Calculated properties

1. F-modified a-HfO$_{2}$ (O → 2 F, 5.0 per nm²), initially bare, recoil ejection of HfF5 from the surface, recoil of 13.05 eV along the outward normal given to the entire HfF$_{5}$ group with the ligands it shares with neighbours, 1 Hf–F and 4 F–Hf surface bonds, Hf 1.87 Å beneath the top atom, cell area 1.19 nm², 0 K, one trajectory: r2SCAN molecular dynamics (remark: a learned potential made the glass) magnetization integrated over the atomic spheres of the HfF$_{5}$ at 17.03 fs 0.00 μ_B, magnetization integrated over the atomic spheres of the HfF$_{5}$ at 38.03 fs 0.00 μ_B, magnetization integrated over the atomic spheres of the HfF$_{5}$ at 59.03 fs 0.00 μ_B, magnetization integrated over the atomic spheres of the HfF$_{5}$ at 82.43 fs 0.00 μ_B, magnetization integrated over the atomic spheres of the HfF$_{5}$ at 106.57 fs 0.00 μ_B, magnetization integrated over the atomic spheres of the HfF$_{5}$ at 130.6 fs 0.00 μ_B
2. Ga1 In1 O4 Zn1 (space group P2/m), N–W complex (NO–WIn), Ga and Zn ordered in rows, charge +1, spin 1/2, on the In site with 6 O at a mean 2.19 Å and the O site with 1 Ga and 3 In at a mean 2.15 Å, about Cs symmetry, nucleus: Zn with 4 O at 1.96 to 2.02 Å, 3.64 Å from the atom with the most spin, mean of 2 alike: HSE06 (remark: sensitive to the k-mesh; the isotropic part lacks core polarization) smallest-magnitude principal value of the ⁶⁷Zn hyperfine tensor 3.35 MHz, intermediate-magnitude principal value of the ⁶⁷Zn hyperfine tensor 3.38 MHz, ⁶⁷Zn principal hyperfine coupling constant (largest in magnitude) 4.13 MHz
3. Cd1 S1 (space group F-43m), stretched along [100], otherwise unconstrained: r²SCAN (remark: past the first instability in r2SCAN) transverse strain ε_[010] under an applied tensile strain of 40% -11.5 %, transverse strain ε_[010] under an applied tensile strain of 42.5% -11.8 %, transverse strain ε_[010] under an applied tensile strain of 45% -12.1 %, transverse strain ε_[010] under an applied tensile strain of 47.5% -12.4 %, transverse strain ε_[010] under an applied tensile strain of 50% -12.9 %, transverse strain ε_[010] under an applied tensile strain of 52.5% -13.6 %
4. H at an interstitial site in amorphous In-W oxide (In:W = 5:1 at. ratio): HSE06 (relaxed in HSE06) (remark: a learned potential made the glass; probably too shallow; leaves out levels buried in the valence band) σ of the occupied KS level of H over sites, charge -1 0.22 eV
5. vacant O site near the interface of orthorhombic-phase Hf$_{0.5}$Zr$_{0.5}$O$_{2}$(100) on amorphous Al$_{2}$O$_{3}$, 0.1 Å into the orthorhombic Hf0.5Zr0.5O2 from interface 2, total charge +1, reaction: H in the O vacancy → the vacancy + H on a nearby anion: r2SCAN + transition-state theory with a kT/h prefactor (remark: one path at one site in one model; the reactants have a lower arrangement; not checked against measurements) lg(k$_{f}$/s⁻¹), ZPE-corrected, at 125 °C -25.8, lg(k$_{f}$/s⁻¹), ZPE-corrected, at 400 °C -9.7
6. one Sr atom on free-standing monolayer 1T-ZrS2 with one S vacancy in the upper face: rev-vdW-DF2 on r2SCAN+rVV10 geometries (remark: the same calculation in r2SCAN+rVV10 missed its lab check) binding energy at the most stable site, relative to the free atom (positive = bound) 3.45 eV, penetration transition-state energy vs. free atom 0.04 eV, energy change from an adatom on the pristine sheet to the most stable site 0.34 eV, energy change from an adatom on the pristine sheet to the transition state for crossing the sheet 3.83 eV
7. regular Zr-O bond near the interface of an orthorhombic Hf$_{0.5}$Zr$_{0.5}$O$_{2}$(100) film on amorphous SiO$_{2}$, 0.6 Å into the orthorhombic Hf0.5Zr0.5O2 from interface 1, total charge 0, reaction: Zr-O + H2 → Zr-H + H-O: r²SCAN (remark: one path at one site in one model; only H's modes are counted, with one too many at the saddle; not checked against measurements) ΔZPE of the forward barrier for H 0.076 eV, zero-point vibrational energy (ZPVE) correction to the forward barrier height, deuterium case 0.054 eV, change in reverse barrier height due to zero-point energy, H case -0.093 eV, zero-point correction to the reverse barrier with deuterium -0.066 eV, zero-point vibrational energy (ZPVE) correction to the energy of reaction, with H 0.169 eV, zero-point energy correction to the reaction energy, with deuterium 0.119 eV
8. amorphous In$_{2}$O$_{3}$ (a-In$_{2}$O$_{3}$), O atom (bonded to 3 In; to 4 In without the defect; 2.95 Å from the defect) at interstitial H (charge -1; as a hydroxyl; nearest metals In at 2.6 Å, In at 2.7 Å, In at 2.7 Å, In at 2.8 Å and In at 2.9 Å): LAK on r2SCAN geometries (remark: such values missed their lab check; a learned potential made the glass; it may ionize in a larger cell; metals trap two of the electrons, and in HSE06 such forms are almost never as stable as charge +1; includes a lasting rearrangement of the glass) nuclear quadrupole coupling constant C_Q of ¹⁷O 4.74 MHz
9. C1 W1 (space group P-6m2), Re impurity, rich limits from the elemental reference phases or the onset of spontaneous vacancy formation, neglecting secondary compound phases: r²SCAN (remark: not checked against measurements) equilibrium E$_{a}$ for interstitial diffusion from the ground-state site, W-rich 13.43 eV, equilibrium E$_{a}$ for interstitial diffusion from the ground-state site, C-rich 13.89 eV
10. perovskite BaTiO$_{3}$ with 2 substitutional Er_Ti and 1 V_O in 8 formula units, minimum-energy configuration among those sampled, fully optimized, P1 symmetry, a ≤ b ≤ c in pseudocubic notation: r2SCAN+rVV10 (remark: not checked against measurements) a-axis lattice constant 4.087 Å, cell parameter along the b axis 4.089 Å, lattice parameter c 4.113 Å, V/Z 68.73 Å3, average cation–anion–cation bond angle between linked octahedra 170.5 degrees, largest deviation of α, β or γ from 90° 0.2 degrees
11. binding of HSO$_{4}$⁻ to [Pt(OH)$_{4}$(H$_{2}$O)$_{2}$] in water with uptake of one H⁺ to form [Pt(SO$_{4}$)(OH)$_{2}$(H$_{2}$O)$_{3}$] and H$_{2}$O, ligand, in any protonation state: sulfate: DLPNO-CCSD(T)/CBS//B3LYP-D4 plus ωB97M-V/SMD solvation with no outer waters and a literature proton hydration energy (remark: not checked against measurements, and ωB97M-V/SMD's mean absolute error on binding constants is 9.3 log units) decadic logarithm of K$_{eq}$ at 25 °C 6.6
12. crystalline Si$_{3}$Ge (P-4m2) with 7.5×10²⁰ cm⁻³ of V impurities at 2.08% Si-site occupancy, ordered alloy, periodic neutral dopants, site beside 2 Si and 2 Ge, undoped r2SCAN lattice, site symmetry mm2, no SOC: LAK on r2SCAN geometries (remark: not checked against measurements; another form is close in energy, and other methods may prefer it) proportion of the CBM wavefunction residing on V 3.0 %, conduction-band-edge spin splitting ΔE$_{c}$ (minority − majority) 0.004 eV
13. α-quartz GeO2 (space group P3121), Al on Ge's site, net spin 2 μB at charge +1 and 1 μB at charge 0, in a metastable form at charge 0: DD-r2SCAN (remark: the carrier changes its orbital on the way; such barriers missed their lab check, and real ones can be far lower) Marcus barrier for valence-band hole capture by the 0 charge state 0.02 eV
14. periclase (MgO), Ga–Ga complex (GaMg–GaMg), charge +1, spin 1/2, about C2v symmetry, nucleus: Ga with 6 O at 2.03 to 2.04 Å, part of the defect, 3.07 Å from the atom with the most spin: PBEsol on HSE06 geometries (remark: this charge is never the stable one) ⁶⁹Ga quadrupole coupling constant 2.72 MHz, local spin population from Voronoi analysis 0.011 electrons
15. 3C-SiC (space group F-43m), substitutional Al impurity at the Si site (AlSi), μ$_{tot}$(q = 0) = 1 μB, μ$_{tot}$(q = -1) = 0 μB: HSE06 (remark: such values missed their lab check) effective phonon energy ħΩ in charge state 0, along the 0/-1 configuration coordinate 50 meV, relaxation energy in charge state -1, from the equilibrium geometry of charge state 0 0.30 eV, Huang–Rhys factor for lattice relaxation after the charge-state change 0 → -1, evaluated in charge state -1 3.7, effective phonon energy ħΩ in charge state -1, along the 0/-1 configuration coordinate 72 meV, emission FWHM at 0 K for electron capture in charge state 0 0.41 eV
16. clean wz-ZnO(10-10) surface, ordered monolayer of the phosphonic acid C2H7O3P (R-PO(OH)2 → RPO3H* + H*, R = ethyl, H* on a surface anion): BEEF-vdW on rev-vdW-DF2 geometries (remark: not checked against measurements; a small difference, which magnifies errors; at one density or more, protons moved, so the layer isn't quite the equation's product) grafting energy per additional molecule between grafting densities of 2.39 and 2.98 nm⁻² (negative = favourable) -2.9 eV
17. a-Al$_{2}$O$_{3}$/a-SiO$_{2}$ interface with a nearby oxygen vacancy, interface 2, depth 3.2 Å into a-Al$_{2}$O$_{3}$, 3 aluminum neighbors: HSE06 (remark: one site in one model; this method missed its lab check) isotropic 27Al hyperfine parameter at the most spin-polarized atom in charge state -1 443.5 MHz
18. iron substituting for indium near the interface of amorphous HfO$_{2}$ on amorphous In$_{2}$O$_{3}$, 3.0 Å deep in a-In$_{2}$O$_{3}$, measured from interface 1: HSE06 (remark: one site in one model; the glass itself may hold the carrier; includes a wider rearrangement of the stack; involves a charge at which the stack's own anions bond to each other) defect level (+3/+2) above E$_{V}$ of a-In$_{2}$O$_{3}$ 1.33 eV, defect level (+3/+1) above E$_{V}$ of a-In$_{2}$O$_{3}$ 1.59 eV, defect level (+2/0) above E$_{V}$ of a-In$_{2}$O$_{3}$ 1.58 eV
19. Ir/Ir(100): rev-vdW-DF2 (remark: this method missed its lab check) formation energy with solid elemental Ir as reference 0.85 eV
20. bare (111)-oriented rhodium surface, surface Rh atom (bonded to 9 Rh, and to C of the adsorbate; 0.1 Å above the adsorbate-free surface's top heavy atom; one of 2 alike) beside the adsorbed product of the step Ni(CO)4 → Ni(CO)3* + CO*, areal coverage of 1.01 per square nanometer: r2SCAN ΔSCF on r2SCAN+rVV10 geometries (remark: its lab check passed, but had no case like this; the product may have lower forms) E$_{B}$(Rh 3d5/2) (E$_{F}$ = 0, calibrated to one experimental line) 306.91 eV, XPS chemical shift of Rh 3d5/2 from the substrate component -0.31 eV, initial-state component of the Rh 3d5/2 binding energy shift with respect to the substrate line -0.44 eV, Rh 3d5/2 core-level shift from the substrate line (final-state part only) 0.13 eV
21. bare (110)-oriented copper surface, ordered monolayer of the thiol C10H5F17S (R-SH → RS* + ½ H2, R = 1H,1H,2H,2H-perfluorodecyl), packing density 2.79 molecules/nm², 1 per supercell: rev-vdW-DF2 (remark: not checked against measurements) Φ$_{bare}$ 4.75 eV
22. hexagonal wurtzite Zn$_{0.67}$Mg$_{0.33}$O with 4.17% anion-site S doping, zero stress, single Zn$_{32}$Mg$_{16}$O$_{46}$S$_{2}$ SQS, lowest-energy unconstrained switching path found, 48 f.u. reversed: HSE06 on r2SCAN+rVV10 geometries (remark: not checked against measurements) polarization reversal barrier 50.7 meV per formula unit
23. 3C-GaP, Cd–H complex (Cd$_\text{Ga}$–H$_\text{i}$), charge -1, spin 1/2, about C3v symmetry, nucleus: H with 1 P at 1.51 Å, part of the defect and with the most spin: r2SCAN on HSE06 geometries (remark: this charge is never the stable one) ¹H Fermi contact coupling 321 MHz, electron–nuclear dipolar coupling A$_{dip}$ of ¹H (A∥ = A$_{iso}$ + 2A_dip) 1.10 MHz, local spin population from Voronoi analysis 0.172 electrons
24. θ-Al2O3 (space group C2/m), vacancy of O, on the O site with 3 Al neighbours at a mean 1.79 Å, net spin 1 μB at charge +1 and 0 μB at charge 0, in a metastable form at charge +1: HSE06 (remark: one charge is never the lowest (negative U); such energies were too low in their lab check) E$_{em}$ for electron capture at q = +1 (vertical, if radiative) 2.29 eV, vertical absorption energy for exciting an electron from the defect at charge 0 to the conduction band 5.40 eV, vertical luminescence energy for valence-band hole capture, initial defect charge 0 1.18 eV, vertical absorption energy for exciting a valence band electron to the defect at charge +1 4.29 eV